With hybrid DFT (HSE06), we obtain for an N DB with three Ga back bonds near the Si3N4/Al0.25Ga0.75N interfaces on the polar faces (0.9 Å into the Al0.25Ga0.75N from interface 2, the N face, (000-1), of Al0.25Ga0.75N against Si3N4, total charge 0, reaction: N-H → bare N + H on a nearby anion) (remark: one path at one site in one model; not checked against measurements) a forward reaction barrier of 0.46 eV, an E_a,rev of 0.34 eV and an energy of reaction (final minus initial state) of 0.12 eV.
Calculations on a regular bond between Al and O near the interface of amorphous Al2O3 on monolayer MoS2 (2.1 Å into the amorphous Al2O3 from interface 1, total charge 0, reaction: Al-O + H2 → Al-H + H-O) with RPBE (remark: one path at one site in one model; may include a change elsewhere in the stack; not checked against measurements) yield a forward reaction barrier of 1.61 eV.
With hybrid DFT (HSE06), we obtain for a Ge dangling bond bonded to two Si atoms and one Ge atom near the interface between SiO2 and fully relaxed Si0.75Ge0.25(001) (0.9 Å into the Si0.75Ge0.25 from interface 1, total charge 0, reaction: Ge• + HCl → Ge-Cl + H) (remark: one path at one site in one model; the released atom ends up bonded, not free; an end point may not be fully relaxed; the climb out of an intermediate well exceeds this barrier; more than one step, with one saddle converged; the path dips below its start; not checked against measurements) a forward reaction barrier of 0.44 eV.
Calculations on a Si dangling bond (backed by three Si, a centre of the Pb family) near the interface of SiO2/Si(001) interface (model 3) (0.9 Å into the Si from interface 1, total charge 0, reaction: Si-H + HF → Si-F + H2) with RPBE (remark: one path at one site in one model; not checked against measurements) yield a forward reaction barrier of 1.40 eV.
Calculations on a threefold-coordinated Ga atom with one dangling bond and three N neighbours, near the interface between Al2O3 and Al0.25Ga0.75N(0001) (0.9 Å into the Al0.25Ga0.75N from interface 1, the Ga face, (0001), of Al0.25Ga0.75N against Al2O3, total charge 0, reaction: Ga-H + NH3 → Ga-NH2 + H2) with HISS (remark: one path at one site in one model; an end point may not be fully relaxed; the path dips below its start; not checked against measurements) yield a forward reaction barrier of 0.68 eV and an energy of reaction (final minus initial state) of -0.02 eV.
With HISS, we obtain for an O vacancy near the SiO2/polar-GaN interfaces (3.0 Å into the amorphous SiO2 from interface 1, the Ga face, (0001), of GaN against SiO2, total charge 0, reaction: among the atoms of Si-Si + a free H atom, a step that breaks Ga-O and forms Si-H) (remark: one path at one site in one model; a more direct path may be much lower; the start was held apart, and is no minimum; a doubtful saddle; no saddle lies above both ends; not checked against measurements) a forward reaction barrier of 0.00 eV.
With HISS, we obtain for a Ga dangling bond with two Sb and one O back-bond near the Al2O3/Ga-terminated GaSb(001) interface (0.2 Å into the GaSb from interface 1, the upper cation-terminated (001) face of GaSb against Al2O3, total charge 0, reaction: Ga• + H2O → Ga-OH + H) (remark: one path at one site in one model; the released atom ends up bonded, not free; more than one step, with one saddle converged; the reactants have a lower arrangement; not checked against measurements) a forward reaction barrier of 0.53 eV.
Calculations on the Ga2In≡As• dangling-bond center near the Al2O3/In0.5Ga0.5As(110) interface (1.1 Å into the In0.5Ga0.5As from interface 2, the lower (110) face of In0.5Ga0.5As against Al2O3, total charge 0, reaction: As-H → bare As + H on a nearby anion) with HISS (remark: one path at one site in one model; an end point may not be fully relaxed; more than one step, with one saddle converged; the path dips below its start; not checked against measurements) yield a forward reaction barrier of 0.95 eV.
Calculations on a Si dangling bond (backed by two Si and one O) near the interface of HfO2 on Si(001) (0.4 Å into the Si from interface 1, the upper (001) face of Si against HfO2, total charge -1, reaction: Si-H → H in one of that atom's back bonds) with HISS (remark: one path at one site in one model; a carrier stays in the bands, so the reacting atoms have another charge; the same calculation in HSE06 missed its lab check) yield a forward reaction barrier of 2.16 eV, an E_a,rev of 0.12 eV and an energy of reaction (final minus initial state) of 2.04 eV.
With HISS, we obtain for regular La–O bond near the interface between amorphous SiO2 and amorphous La2O3 on top of it (0.1 Å into the amorphous SiO2 from interface 1, total charge 0, reaction: La-O + H2O → La-OH + H-O) (remark: one path at one site in one model; the bonds that change differ from those named; not checked against measurements) a forward reaction barrier of 2.89 eV, an E_a,rev of 0.20 eV and an energy of reaction (final minus initial state) of 2.69 eV.
Calculations on the •Ge≡Ge3 defect near the GeO2/Ge(001) interface (0.9 Å into the Ge from interface 1, total charge 0, reaction: Ge-Cl + H2O → Ge-OH + HCl) with RPBE (remark: one path at one site in one model; not checked against measurements) yield a forward reaction barrier of 0.83 eV.
Calculations on a regular Si-O bond near the interface of amorphous Y2O3 on amorphous SiO2 (0.7 Å into the amorphous SiO2 from interface 1, total charge 0, reaction: among the atoms of Si-O + a free H atom, a step that breaks Y-O, Y-O and Si-O and forms Y-O, Y-O, Y-O and O-H) with HISS (remark: one path at one site in one model; a more direct path may be much lower; an end point may not be fully relaxed; may include a change elsewhere in the stack; not checked against measurements) yield a forward reaction barrier of 1.36 eV and an E_a,rev of 1.94 eV.
With DFT (r2SCAN), we obtain for an O vacancy near the interface of HfO2 on Ge(001) (0.4 Å into the amorphous HfO2 from interface 1, the upper (001) face of Ge against HfO2, total charge +2, reaction: H in the O vacancy + H on a nearby anion → the vacancy + H2) (remark: one path at one site in one model; not checked against measurements) a forward reaction barrier of 1.74 eV, an E_a,rev of 0.94 eV and an energy of reaction (final minus initial state) of 0.79 eV.
Calculations on regular Al–O bond near the interface between amorphous SiO2 and amorphous Al2O3 on top of it (0.6 Å into the amorphous Al2O3 from interface 1, total charge 0, reaction: among the atoms of Al-O + HF, a step that breaks Al-O, Al-O, Al-F and O-H and forms Al-F, Al-F, O-H and O-H) with hybrid DFT (HSE06) (remark: one path at one site in one model; a more direct path may be much lower; not checked against measurements) yield a forward reaction barrier of 2.56 eV and an E_a,rev of 2.26 eV.
With DFT (r2SCAN), we obtain for an O vacancy near the interface of HfO2 on GaN(0001) (2.5 Å into the amorphous HfO2 from interface 1, the Ga face, (0001), of GaN against HfO2, total charge +1, reaction: H in the O vacancy → the vacancy + H on a nearby anion) (remark: one path at one site in one model; not checked against measurements) a forward reaction barrier of 2.37 eV.
Calculations on a C DB (C3≡C•, central C on a top-layer Si site) near the SiO2/4H-SiC interface (polar faces, model 4) (0.9 Å into the 4H-SiC from interface 1, the Si face, (0001), of 4H-SiC against SiO2, total charge 0, reaction: C-H + NH3 → C-NH2 + H2) with HISS (remark: one path at one site in one model; the bonds that change differ from those named; not checked against measurements) yield a forward reaction barrier of 4.02 eV, an E_a,rev of 3.14 eV and an energy of reaction (final minus initial state) of 0.88 eV.
With hybrid DFT (HSE06), we obtain for a regular Si-Si bond near the interface of SiO2 on relaxed Si0.5Ge0.5(001) (0.7 Å into the Si0.5Ge0.5 from interface 2, total charge 0, reaction: Si-Si + H2O → Si-OH + H-Si) (remark: one path at one site in one model; not checked against measurements) a forward reaction barrier of 1.88 eV, an E_a,rev of 1.59 eV and an energy of reaction (final minus initial state) of 0.28 eV.
Calculations on near-interfacial V_O in model 2 of an amorphous HfO2/SiO2 bilayer, both layers amorphous (1.0 Å into the amorphous HfO2 from interface 1, total charge 0, reaction: the O vacancy + H2 → 2 H on its cations) with DFT (r2SCAN) (remark: one path at one site in one model; the H2 is bound to the site; the start is hardly a minimum; not checked against measurements) yield a forward reaction barrier of 0.02 eV and an energy of reaction (final minus initial state) of -1.28 eV.
Calculations on missing O atom near the interface of amorphous ZrO2 with amorphous Al2O3 (0.9 Å into the amorphous Al2O3 from interface 1, total charge +2, reaction: H in the O vacancy + H on a nearby anion → the vacancy + H2) with hybrid DFT (HSE06) (remark: one path at one site in one model; an end point may not be fully relaxed; may include a change elsewhere in the stack; not checked against measurements) yield a forward reaction barrier of 0.81 eV.
Calculations on an O vacancy in the interfacial region of orthorhombic Hf0.5Zr0.5O2(100) on amorphous Al2O3 (1.3 Å into the amorphous Al2O3 from interface 1, total charge +1, reaction: H in the O vacancy → the vacancy + H on a nearby anion) with HISS (remark: one path at one site in one model; not checked against measurements) yield a forward reaction barrier of 2.44 eV, an E_a,rev of 0.12 eV and an energy of reaction (final minus initial state) of 2.32 eV.
With r2SCAN+rVV10, we obtain for a regular bond between Hf and O near the interface of amorphous HfO2 on monolayer WS2 (2.2 Å into the amorphous HfO2 from interface 1, total charge 0, reaction: Hf-O + HF → Hf-F + H-O) (remark: one path at one site in one model; the start was held apart, and is no minimum; a doubtful saddle; no saddle lies above both ends; not checked against measurements) a forward reaction barrier of 0.00 eV.
Calculations on an As dangling bond (backed by three Ga) near the interface of HfO2 on GaAs(110) (1.3 Å into the GaAs from interface 1, the upper (110) face of GaAs against HfO2, total charge +1, reaction: As-H + H in a bond of the channel → bare As + H2) with HISS (remark: one path at one site in one model; the bonds that change differ from those named; not checked against measurements) yield a forward reaction barrier of 2.31 eV.
With HISS, we obtain for a •N=Si2 center near the interface of Si3N4 on Si(001) (1.6 Å into the amorphous Si3N4 from interface 1, total charge 0, reaction: N-H → bare N + H in a nearby bond) (remark: one path at one site in one model; the bonds that change differ from those named; not checked against measurements) a forward reaction barrier of 2.61 eV.
With hybrid DFT (HSE06), we obtain for germanium dangling bond with two Ge neighbors and one O neighbor, near the interface between Ge(001) and SiO2 (0.6 Å into the Ge from interface 1, total charge +1, reaction: Ge-H → bare Ge + H in a nearby bond) (remark: one path at one site in one model; a carrier stays in the bands, so the reacting atoms have another charge; not checked against measurements) a forward reaction barrier of 1.88 eV, an E_a,rev of 0.58 eV and an energy of reaction (final minus initial state) of 1.30 eV.